{"formula": "hexagonal Ti₄AlCN₂", "sg": "P6₃/mmc", "xc": "DFT (r2SCAN)", "plasma energy [eV]": 2.1, "root mean square Fermi speed [×10⁶ m/s]": 0.21, "states of both spins at Fermi level [per eV per atom]": 0.41, "electron phonon coupling lambda": 0.45, "transport electron phonon coupling": 0.44, "phonon energy below which half of the transport coupling lies [meV]": 37}
{"formula": "tetragonal Ti-Al compound TiAl₃", "sg": "I4/mmm", "xc": "DFT (r2SCAN)", "plasma energy [eV]": 3.4, "root mean square Fermi speed [×10⁶ m/s]": 0.48, "coupling weighted logarithmic mean phonon energy [meV]": 30, "coupling weighted root mean square phonon energy [meV]": 33, "lambda times mean square phonon energy [meV²]": 160, "phonon energy below which half of lambda lies [meV]": 32}
{"formula": "tetragonal lanthanum ruthenium silicide LaRu₂Si₂", "sg": "I4/mmm", "xc": "DFT (r2SCAN)", "plasma energy [eV]": 4.2, "root mean square Fermi speed [×10⁶ m/s]": 0.58, "coupling weighted logarithmic mean phonon energy [meV]": 19, "coupling weighted root mean square phonon energy [meV]": 26, "lambda times mean square phonon energy [meV²]": 170, "phonon energy below which half of lambda lies [meV]": 16}
{"formula": "hexagonal Ba-Au compound BaAu₅", "sg": "P6/mmm", "xc": "DFT (r2SCAN)", "plasma energy (a) [eV]": 4.5, "plasma energy (c) [eV]": 7.4}
{"formula": "tetragonal Lu-Au compound LuAu₄", "sg": "I4/m", "xc": "DFT (r2SCAN)", "plasma energy [eV]": 5.3, "root mean square Fermi speed [×10⁶ m/s]": 0.86, "coupling weighted logarithmic mean phonon energy [meV]": 8.6, "coupling weighted root mean square phonon energy [meV]": 10, "lambda times mean square phonon energy [meV²]": 26, "phonon energy below which half of lambda lies [meV]": 8.5}
{"formula": "tetragonal La₂RhIrB₂N₂", "sg": "P4̄m2", "xc": "PBEsol+SOC", "plasma energy [eV]": 3.4, "root mean square Fermi speed [×10⁶ m/s]": 0.51, "coupling weighted logarithmic mean phonon energy [meV]": 25, "coupling weighted root mean square phonon energy [meV]": 41, "lambda times mean square phonon energy [meV²]": 530, "phonon energy below which half of lambda lies [meV]": 25}
{"formula": "hexagonal Mg-Tl compound Mg₂Tl", "sg": "P6̄2m", "xc": "PBEsol+SOC", "plasma energy (a) [eV]": 4.6, "plasma energy (c) [eV]": 6.4}
{"formula": "Ni2TiIn", "sg": "Fm-3m", "xc": "DFT (r2SCAN)", "plasma energy [eV]": 3.9, "root mean square Fermi speed [×10⁶ m/s]": 0.31, "coupling weighted logarithmic mean phonon energy [meV]": 10, "coupling weighted root mean square phonon energy [meV]": 14, "lambda times mean square phonon energy [meV²]": 130, "phonon energy below which half of lambda lies [meV]": 9.6}
{"formula": "orthorhombic iron boride Fe₅B₂", "sg": "Cmmm", "xc": "DFT (PBEsol)", "plasma energy (carriers by spin, majority) [eV]": 3.1, "states at Fermi level (carriers by spin, majority) [per eV per atom]": 0.26, "electron phonon coupling lambda (carriers by spin, majority)": 0.23, "transport electron phonon coupling (carriers by spin, majority)": 0.23, "plasma energy (carriers by spin, minority) [eV]": 2.5, "states at Fermi level (carriers by spin, minority) [per eV per atom]": 0.31}
{"formula": "YPt2Sn", "sg": "P63/mmc", "xc": "PBEsol+SOC", "plasma energy [eV]": 4.4, "root mean square Fermi speed [×10⁶ m/s]": 0.55, "states of both spins at Fermi level [per eV per atom]": 0.48, "electron phonon coupling lambda": 0.32, "transport electron phonon coupling": 0.34, "phonon energy below which half of the transport coupling lies [meV]": 11}
{"formula": "orthorhombic Zr₄C₃O", "sg": "Cmmm", "xc": "DFT (r2SCAN)", "plasma energy (a) [eV]": 4.4, "plasma energy (b) [eV]": 5.2, "plasma energy (c) [eV]": 5.0}
{"formula": "ScGe", "sg": "I41/amd", "xc": "DFT (r2SCAN)", "plasma energy [eV]": 3.0, "root mean square Fermi speed [×10⁶ m/s]": 0.29, "states of both spins at Fermi level [per eV per atom]": 0.76, "electron phonon coupling lambda": 0.42, "transport electron phonon coupling": 0.46, "phonon energy below which half of the transport coupling lies [meV]": 21}
{"formula": "trigonal scandium platinum gold germanide Sc₂PtAuGe₂", "sg": "P3m1", "xc": "DFT (r2SCAN)", "plasma energy [eV]": 3.8, "root mean square Fermi speed [×10⁶ m/s]": 0.59, "states of both spins at Fermi level [per eV per atom]": 0.28, "electron phonon coupling lambda": 0.29, "transport electron phonon coupling": 0.32, "phonon energy below which half of the transport coupling lies [meV]": 13}
{"formula": "Hf5Si3", "sg": "P63/mcm", "xc": "DFT (r2SCAN)", "plasma energy [eV]": 3.0, "root mean square Fermi speed [×10⁶ m/s]": 0.43, "coupling weighted logarithmic mean phonon energy [meV]": 16, "coupling weighted root mean square phonon energy [meV]": 20, "lambda times mean square phonon energy [meV²]": 110, "phonon energy below which half of lambda lies [meV]": 14}
{"formula": "tetragonal zirconium copper silicide ZrCuSi₂", "sg": "P4/nmm", "xc": "DFT (r2SCAN)", "plasma energy (a) [eV]": 4.7, "plasma energy (c) [eV]": 3.4}
{"formula": "tetragonal calcium lanthanum telluride CaLa₄Te₅", "sg": "I4/mmm", "xc": "PBEsol+SOC", "plasma energy [eV]": 4.0, "root mean square Fermi speed [×10⁶ m/s]": 0.56, "states of both spins at Fermi level [per eV per atom]": 0.61, "electron phonon coupling lambda": 0.37, "transport electron phonon coupling": 0.43, "phonon energy below which half of the transport coupling lies [meV]": 9.8}
{"formula": "hexagonal TaB₂", "xc": "PBEsol+SOC", "plasma energy [eV]": 8.9, "root mean square Fermi speed [×10⁶ m/s]": 0.94, "coupling weighted logarithmic mean phonon energy [meV]": 24, "coupling weighted root mean square phonon energy [meV]": 42, "lambda times mean square phonon energy [meV²]": 1600, "phonon energy below which half of lambda lies [meV]": 18}
{"formula": "tetragonal Th-Tl compound Th₂Tl", "sg": "I4/mcm", "xc": "PBEsol+SOC", "plasma energy [eV]": 3.0, "root mean square Fermi speed [×10⁶ m/s]": 0.36, "states of both spins at Fermi level [per eV per atom]": 0.80, "electron phonon coupling lambda": 0.40, "transport electron phonon coupling": 0.39, "phonon energy below which half of the transport coupling lies [meV]": 7.8}
{"formula": "monoclinic titanium niobium carbide Ti₂Nb₂C₃", "sg": "C2/m", "xc": "DFT (r2SCAN)", "plasma energy [eV]": 3.2, "root mean square Fermi speed [×10⁶ m/s]": 0.39, "states of both spins at Fermi level [per eV per atom]": 0.32, "electron phonon coupling lambda": 0.32, "transport electron phonon coupling": 0.34, "phonon energy below which half of the transport coupling lies [meV]": 29}
{"formula": "orthorhombic Ca-Pt-In compound CaPtIn₂", "sg": "Cmcm", "xc": "PBEsol+SOC", "plasma energy (a) [eV]": 4.7, "plasma energy (b) [eV]": 3.7, "plasma energy (c) [eV]": 5.0}
{"formula": "tetragonal Ca-Au-Cd compound CaAu₄Cd₂", "sg": "I4/mmm", "xc": "DFT (r2SCAN)", "plasma energy [eV]": 5.6, "root mean square Fermi speed [×10⁶ m/s]": 0.92, "coupling weighted logarithmic mean phonon energy [meV]": 7.8, "coupling weighted root mean square phonon energy [meV]": 10, "lambda times mean square phonon energy [meV²]": 35, "phonon energy below which half of lambda lies [meV]": 7.1}
{"formula": "orthorhombic Mn-Ni compound MnNi₄", "sg": "Immm", "xc": "DFT (PBEsol)", "plasma energy (carriers by spin, majority) [eV]": 3.3, "states at Fermi level (carriers by spin, majority) [per eV per atom]": 0.71, "electron phonon coupling lambda (carriers by spin, majority)": 0.54, "transport electron phonon coupling (carriers by spin, majority)": 0.50, "plasma energy (carriers by spin, minority) [eV]": 2.6, "states at Fermi level (carriers by spin, minority) [per eV per atom]": 0.89}
{"formula": "monoclinic Ba₃Ge₂N₂", "sg": "P2₁/m", "xc": "DFT (r2SCAN)", "plasma energy [eV]": 2.0, "root mean square Fermi speed [×10⁶ m/s]": 0.45, "states of both spins at Fermi level [per eV per atom]": 0.19, "electron phonon coupling lambda": 0.23, "transport electron phonon coupling": 0.23, "phonon energy below which half of the transport coupling lies [meV]": 14}
{"formula": "orthorhombic platinum germanide PtGe₂", "sg": "Pnnm", "xc": "PBEsol+SOC", "plasma energy [eV]": 3.9, "root mean square Fermi speed [×10⁶ m/s]": 0.57, "states of both spins at Fermi level [per eV per atom]": 0.32, "electron phonon coupling lambda": 0.38, "transport electron phonon coupling": 0.37, "phonon energy below which half of the transport coupling lies [meV]": 13}